First-principles data

According to LDA, ordered Sc0.5Al0.5N (space group C2/m, #12) has a bulk modulus K of 195 GPa.
At the WC level, body-centered cubic elemental rubidium shows a bulk modulus K of 7 GPa. In the lab, it shows a bulk modulus of 2.6 GPa (cubic, 298 K).